Calculated properties

Compound; Symmetry; Case; Theory; Remark; Result
Si2CN4; Aea2; Ir on Si's site; G0W0@r²SCAN + r²SCAN relaxation energies; "spin-orbit coupling matters here, and is left out; less sure for a partly filled d or f shell; an unsure finite-size correction; the carriers may be the host's own; a charge may not be stable; the host's gap may be too narrow; not converged with the cell's size; not checked against measurements"; (-2/-3) triple acceptor level above the valence band 5.44 eV
the aqueous cleavage of the Ti-N bond of Ti(OH)3-NH2 (a cluster model of the oxidised surface of a nitride of Ti) by H2O2 (keeping its O-O bond); -; 3 further explicit waters, etchant at 1 mol/L, a path on which the metal first binds the new group; ωB97M-V/SMD//B3LYP-D4; "this method missed its lab check; includes the metal's uptake of water; the metal may hold too few waters"; "ΔG for forming the first intermediate, with the bond unbroken and a new non-water ligand on the metal, from the separate reactants at 25 °C -6.7 kJ/mol; TS2 free energy vs. free reactants (2 H transfers, 25 °C) 20.3 kJ/mol; G(TS4) − G(separated reactants) for Ti-N cleavage at 25 °C -12.8 kJ/mol"
α-In2Se3-type monolayer Al2SSe2 (S-Al-Se-Al-Se, bottom to top); -; reversed form, fourfold metal above, in the cell of the polar form with fourfold metal below; DFT (r2SCAN); not checked against measurements; "total energy minus that of the polar structure 55.70 meV per 5-atom cell; electrostatic potential difference (top vacuum minus bottom vacuum) 2.096 V"
one additional Co atom in an H-free amorphous SiOC network with 9% C; -; q = +2, midgap Fermi level, mean over the most stable site in each supercell; DD-PBE0 on r²SCAN geometries; "not checked against measurements; the glass is a bond-switching model"; solution energy relative to an isolated Co atom -0.95 eV
prereaction complex for gas-phase formation of SiCl2(OH)2 and HCl from SiCl3OH and H2O by protonolysis; -; in the singlet electronic state; ωB97X-D3(BJ); -; "Si–Cl separation for the bond that undergoes scission in the reaction 2.04 Å; Mayer bond order for the silicon–chlorine bond that undergoes cleavage in the reaction 1.18; H–O separation for the bond that undergoes scission in the reaction 0.97 Å; Mayer bond order for the hydrogen–oxygen bond that undergoes cleavage in the reaction 0.98; Si-O internuclear distance for the bond formed in going from reactants to products 3.40 Å; MBO(Si–O) for the bond formed during the reaction 0.05"
Ga-substituted polar orthorhombic ZrO2 with Ga on 12.5% of cation sites and 3.12% of the O sites vacant to compensate it; -; (111) epitaxial film, 0% biaxial strain, alloy modeled by one Zr28Ga4O62 SQS; DFT-LDA; "not checked against measurements; the polar phase is strongly distorted"; "unit-cell parameter a 5.195 Å; unit-cell edge b 4.987 Å; unit-cell parameter c 5.047 Å"
Co(0001) (clean surface); -; "surface Co atom (bonded to 9 Co, and to C and Mo of the adsorbate; 0.1 Å above the adsorbate-free surface's top heavy atom; one of 3 alike) beside the adsorbed product of the step Mo(CO)6 → Mo(CO)5* + CO*, surface coverage 1.19 nm⁻²"; r²SCAN on r²SCAN+rVV10 geometries; the product may have lower forms; "atoms-in-molecules (AIM) charge on Co in the ground state 0.01 e; Bader charge of Co with the core hole (hole charge included) -0.09 e; local spin magnetic moment on Co in the ground state 1.75 μ_B; Co atomic spin moment (core-hole state) 0.41 μ_B; range of initial-state Co 2p3/2 core-level shifts among like atoms (max − min) 0.08 eV"
SiHCl3* → SiHCl2* + Cl* on the Si-terminated CoSi2(111) surface with 1.8 PF3/nm² preadsorbed; -; periodic surface cell of 1.12 square nanometres; RPBE//rev-vdW-DF2; the reactant is unbound in this method, so this means little; intrinsic activation energy of the surface step, from the adsorbed reactant 1.50 eV